crystal, case, method, remark, mean initial-state O 1s binding-energy shift (relative to the same atoms without the defect) [eV]
glassy InGaZnO4, "11 O atoms (those within 4 Å of the defect) at interstitial H (charge -1; as H on metal; nearest metals Zn at 1.6 Å, In at 2.0 Å, Zn at 2.5 Å, Zn at 2.5 Å and Ga at 3.0 Å)", DFT-r2SCAN, "not checked against measurements; a learned potential made the glass; usually not the lowest form at this charge; without the cell's charged background, about 0.2 eV higher per unit of positive charge", -0.20